Simulation summary

| formula | space group | case | theory | V/N [Å^3/atom] |
|---|---|---|---|---|
| ordered SnGe0.5Si1.5N4 | No. 6 | (001)-plane biaxial strain: -1% | MACE-MPA-0 (machine-learned potential) | 12.6 |
| Ga7P5As2 | No. 160 | (10-10)-plane biaxial strain: +1.5% | GFN1-xTB (tight binding) | 23.4 |
| Ga6AlP2As5 | No. 8 | +1% strain applied along the [100] axis | SevenNet-l3i5 (machine-learned potential) | 22.9 |
| CdGe2Br6 | No. 164 | - | LDA | 27.4 |
| KLaMg2O4 | No. 123 | - | PBEsol | 14.5 |
| PbZn3S4 | No. 160 | - | PBEsol | 22.1 |
| In2Ga3Sb3N8 | No. 6 | - | rSCAN | 15.0 |
| CrTi6C4Al | No. 187 | - | PBE | 12.5 |